DFT results

La7Zr (Fm-3m) by DFT-r2SCAN -> volume 35 Å³ per atom
LiSr2OsO6 (Fm-3m, no. 225) by DFT-r2SCAN -> volume 12 Å³ per atom